## 2H-LiNbS2 in P63/mmc
HSE06 + spin-orbit coupling results
undoped Seebeck coefficient (600 K): -26 μV/K
undoped Seebeck coefficient (900 K): -8 μV/K

## Ho on AlGaN2(000-1)
DFT-r2SCAN results
interface energy: -2.34 J/m²

## Y2OCl2 in C2/m
r2SCAN+rVV10 results
site moments (O): 0.03 μB

## BaCoN3 in C2/m, at 300 K
DFT-r2SCAN results
lattice thermal conductivity within one 100 nm grain (a): 1.9 W/(m K)
lattice thermal conductivity within one 100 nm grain (b): 1.0 W/(m K)